the gas-phase ion-pair formation e⁻ + ScCl2 → ScCl⁺ + Cl⁻ + e⁻ by B2GP-PLYP-D3(BJ)//ωB97X-D3(BJ) (remark: not checked against measurements) => minimum energy thermochemically required for the reaction at 0 K 7.96 eV
the gas-phase dissociative electron attachment e⁻ + TeOBr → TeBr + O⁻ by PBE0-D3(BJ)//ωB97X-D3(BJ) (remark: not checked against measurements) => minimum energy thermochemically required for the reaction at 0 K 2.12 eV
gas-phase DEA channel Ir(NO) + e⁻ → Ir⁻ + NO by r²SCAN-D4//ωB97X-D3(BJ) (remark: not checked against measurements; includes a large, rough spin-orbit shift) => minimum energy thermochemically required for the reaction at 0 K 1.59 eV
gas-phase dissociative electron attachment e⁻ + BH2Et → BH2 + C2H5⁻ by PBE0-D3(BJ)//ωB97X-D3(BJ) (remark: not checked against measurements) => minimum energy thermochemically required for the reaction at 0 K 4.62 eV